Simulation summary

PBE0-D3(BJ)//ωB97X-D3(BJ) predicts that the gas-phase ion-pair formation e⁻ + Zn(iBu) → Zn⁺ + iBu⁻ + e⁻ (remark: not checked against measurements) has a thermochemical threshold at 0 K of 9.93 eV.
PBE0-D3(BJ)//ωB97X-D3(BJ) predicts that the gas-phase dissociative ionization e⁻ + WCl5(NHMe) → WCl4(NHMe)⁺ + Cl + 2 e⁻ (remark: not checked against measurements) has a thermochemical threshold at 0 K of 10.16 eV.
CCSD(T)//ωB97X-D3(BJ) predicts that the gas-phase dissociative ionization e⁻ + Te(NH2)(NEtMe) → Te(NH2) + NEtMe⁺ (rearranged) + 2 e⁻ (remark: not checked against measurements) has a thermochemical threshold at 0 K of 7.13 eV.
CCSD(T)//ωB97X-D3(BJ) predicts that the gas-phase dissociative electron attachment e⁻ + SnMe3I → SnMe3⁻ + I (remark: not checked against measurements) has a thermochemical threshold at 0 K of 1.41 eV.
PBE0-D3(BJ)//ωB97X-D3(BJ) predicts that the gas-phase dissociative electron attachment e⁻ + CuMe2 → CuMe + CH3⁻ (remark: not checked against measurements; the double hybrid and the other functionals disagree) has a thermochemical threshold at 0 K of 1.34 eV.
ωB97M-V//ωB97X-D3(BJ) gives the gas-phase dissociative electron attachment e⁻ + PCl2(NHtBu) → PCl(NHtBu) + Cl⁻ (remark: not checked against measurements) a thermochemical threshold at 0 K of -0.05 eV.
ωB97M-V//ωB97X-D3(BJ) predicts that the gas-phase ion-pair formation e⁻ + SiCl3(NHMe) → SiCl3⁻ + NHMe⁺ (rearranged) + e⁻ (remark: not checked against measurements) has a thermochemical threshold at 0 K of 7.41 eV.
ωB97M-V//ωB97X-D3(BJ) predicts that the gas-phase dissociative electron attachment e⁻ + NiCl2(OMe2) → NiCl2⁻ + Me2O (remark: not checked against measurements) has a thermochemical threshold at 0 K of -2.05 eV.
B2GP-PLYP-D3(BJ)//ωB97X-D3(BJ) predicts that the gas-phase dissociative ionization e⁻ + InMe2(iPr) → InMe(iPr)⁺ + CH3 + 2 e⁻ (remark: not checked against measurements) has a thermochemical threshold at 0 K of 8.23 eV.
B2GP-PLYP-D3(BJ)//ωB97X-D3(BJ) gives the gas-phase dissociative ionization e⁻ + Li(Me-amd) → Li⁺ + Me-amd + 2 e⁻ (Me-amd: N,N'-dimethylacetamidinato) (remark: not checked against measurements) a thermochemical threshold at 0 K of 9.30 eV.
B2GP-PLYP-D3(BJ)//ωB97X-D3(BJ) gives the gas-phase dissociative electron attachment e⁻ + CF2=CFCH=CH2 → CH2CHCCF2 + F⁻ (parent molecule: 1,1,2-trifluoro-1,3-butadiene) (remark: not checked against measurements) a thermochemical threshold at 0 K of 1.45 eV.
CCSD(T)//ωB97X-D3(BJ) predicts that dissociative ionization of gaseous TaCl2(NH2) into TaCl(NH2) + Cl⁺ + 2 e⁻ by electron impact (remark: not checked against measurements; a ground state's spin is unsure) has a thermochemical threshold at 0 K of 17.74 eV.
r²SCAN-D4//ωB97X-D3(BJ) predicts that dissociative ionization of gaseous RhOF into RhF + O⁺ + 2 e⁻ by electron impact (remark: not checked against measurements; an electronic state is unsure) has a thermochemical threshold at 0 K of 18.22 eV.
CCSD(T)//ωB97X-D3(BJ) gives the gas-phase electron-impact dissociative ionization e + AsFCl2 → AsFCl⁺ + Cl + 2e (remark: not checked against measurements) a thermochemical threshold at 0 K of 12.07 eV.
r²SCAN-D4//ωB97X-D3(BJ) gives the gas-phase dissociative ionization e⁻ + Ru(EtCp)Me(CO) → Ru(EtCp)(CO)⁺ + CH3 + 2 e⁻ (remark: not checked against measurements) a thermochemical threshold at 0 K of 8.77 eV.
B2GP-PLYP-D3(BJ)//ωB97X-D3(BJ) gives the gas-phase ion-pair formation e⁻ + ReMe → Re⁺ + CH3⁻ + e⁻ (remark: not checked against measurements) a thermochemical threshold at 0 K of 9.95 eV.
ωB97M-V//ωB97X-D3(BJ) predicts that dissociative electron attachment to gas-phase Ge(GeH3)Cl3 forming GeH3⁻ and GeCl3 (remark: not checked against measurements) has a thermochemical threshold at 0 K of 1.19 eV.
CCSD(T)//ωB97X-D3(BJ) predicts that dissociative ionization of gaseous GaClBr into GaCl + Br⁺ + 2 e⁻ by electron impact (remark: not checked against measurements) has a thermochemical threshold at 0 K of 13.09 eV.
PBE0-D3(BJ)//ωB97X-D3(BJ) gives the gas-phase dissociative electron attachment e⁻ + SiCl2(NEt2) → SiCl2 + NEt2⁻ (remark: not checked against measurements) a thermochemical threshold at 0 K of 1.72 eV.
r²SCAN-D4//ωB97X-D3(BJ) predicts that the gas-phase electron-impact dissociative ionization e + WSCl3 → WSCl2⁺ + Cl + 2e (remark: not checked against measurements) has a thermochemical threshold at 0 K of 12.12 eV.
B2GP-PLYP-D3(BJ)//ωB97X-D3(BJ) predicts that dissociative electron attachment to gas-phase SnCl2(NH2) yielding Cl⁻ and SnCl(NH2) (remark: not checked against measurements) has a thermochemical threshold at 0 K of -1.68 eV.
ωB97M-V//ωB97X-D3(BJ) predicts that the gas-phase electron-impact dissociative ionization e + TaOI → TaO⁺ + I + 2e (remark: not checked against measurements; includes a large, rough spin-orbit shift; a ground state's spin is unsure) has a thermochemical threshold at 0 K of 10.81 eV.
B2GP-PLYP-D3(BJ)//ωB97X-D3(BJ) gives dissociative ionization of gaseous GeCl3(NCO) into GeCl2(NCO) + Cl⁺ + 2 e⁻ by electron impact (remark: not checked against measurements) a thermochemical threshold at 0 K of 16.72 eV.
B2GP-PLYP-D3(BJ)//ωB97X-D3(BJ) predicts that dissociative ionization of gaseous Ti(OH) by electron impact yielding Ti⁺ + OH + 2 e⁻ (remark: not checked against measurements; a ground state's spin is unsure) has a thermochemical threshold at 0 K of 11.17 eV.